r²SCAN + T-matrix and Boltzmann transport gives Al-site Cr in alpha-aluminium oxide [R-3c] (q = -1, S = 4/2, n_def = 1×10²⁰ cm⁻³, without phonon–carrier scattering, orientational average) (remark: this method missed its lab check on dopants that give free carriers; the defect's scattering is probably a little low; leaves out scattering by the defect's spin or reorientation) a thermal conductivity (lattice part, 200 K) of 45.2 W/m·K, a thermal conductivity (lattice part, 400 K) of 21.7 W/m·K and a thermal conductivity (lattice part, 600 K) of 14.9 W/m·K.
r²SCAN+rVV10//rev-vdW-DF2 gives solid AlCe(OtBu)7 (molecular crystal, space group R3, 1 formula unit per primitive cell) (remark: the same calculation in rev-vdW-DF2 missed its lab check on differences between like compounds) a static-lattice sublimation energy of 154.1 kJ/mol and a Δ_subH at 298 K of 151.7 kJ/mol.